First-principles data

According to RPBE, a 2D form of WMoSe3Te (ΔL/L0 = +1.5% along the in-plane direction orthogonal to a shortest lattice vector, other dimensions clamped) has a hole mass (harmonic mean over directions) of 0.542 m_e.

According to r²SCAN, SnSi3 (P3m1) has a density of states within about 0.2 eV of the Fermi level of 0.057 states/eV per atom.

At the r2SCAN+rVV10 level, SnIn2Te4 (R-3m) shows a density of states within about 0.2 eV of the Fermi level of 0.283 states/eV per atom.

At the r²SCAN level, Cu2Cd3Sn3O8 (C2) shows a formation energy of -1.10 eV per atom.

According to PET-OMat-S (machine-learned potential), Li5AlN2Te (P4/mmm) has a formation energy of -0.62 eV per atom.

At the PBE level, K2CdSe2O6 (R-3m) (biaxially strained by +1% in the (0001) plane, cell otherwise fixed) shows an energy relative to the unstrained cell of 1.061 meV/atom and a mean in-plane stress, positive in tension of 1.236 GPa.

According to LDA, HfIr2 (Fd-3m) (fixed HfCo2 cell) has a calculated band gap of 0.00 eV.

At the LDA level, MoSeTe (P-6m2) (P-6m2 configuration, 7% heteroatomic pairs) (remark: doubtful: it includes the strain energy of another functional's geometry) shows an energy relative to the P-6m2 order with 0% unlike pairs of 0.384 meV/atom.

According to PBE, WReS6 (P4/mmm) has a density of states within about 0.2 eV of the Fermi level of 0.766 states/eV per atom.

At the PBE level, BeHfSi (P63/mmc) (remark: without LO-TO splitting) shows a highest zone-center phonon frequency of 675 cm⁻¹.

According to PBE+D3(BJ), TiVS2Se2 (P3m1) has a formation energy of -0.96 eV per atom.

At the PET-MAD-S 1.6 (machine-learned potential) level, rock salt lanthanum monotelluride (Fm-3m) shows a formation energy of -1.85 eV per atom. As measured, it has a formation enthalpy of -279.2 kJ/mol (298 K, Knudsen effusion mass spectrometry).

At the HSE06 level, MnSnTa2O8 (C2/m) (spins alternating (110) planes) shows a net magnetic moment of 0.00 μB per atom.

According to LDA, Ti4W3IrSi8 (Pm) (at 4 GPa) has a volume of 13.6 Å³ per atom.

At the PBEsol level, ScPb2NbO6 (Amm2) (biaxially strained by +2% in the (001) plane) shows a volume of 14.1 Å³ per atom.

At the LDA level, TaCo6Ge6 (P6/mmm) shows a density of states within about 0.4 eV of the Fermi level of 0.759 states/eV per atom.

According to LAK, TaAl5C4Si2 (P-3m1) has a density of states within about 0.4 eV of the Fermi level of 0.214 states/eV per atom.

According to MACE-MPA-0 (machine-learned potential), RuNi3Si4 (Pm) has a bulk modulus of 170 GPa.

According to r²SCAN, Y2CrFeO6 (P21/c) has a largest spin moment on one atom of 4.080 μB.

At the r²SCAN level, ZrRu3C (Pm-3m) (at 4 GPa) shows a volume of 13.3 Å³ per atom.

At the PBEsol level, TiRuTe (F-43m) shows a mean electron effective mass of 0.62 electron masses.

At the PBE0 level, a 2D form of WMoTe4 shows an electron affinity of 3.27 eV.

At the SevenNet-0 (machine-learned potential) level, Zr2VRu3Si3 (Amm2) shows a bulk modulus of 185 GPa.

According to HSEsol, NaLiSe2 (P-6m2) (remark: doubtful: it includes the strain energy of another functional's geometry) has an energy relative to the P63/mmc order of -9.830 meV/atom.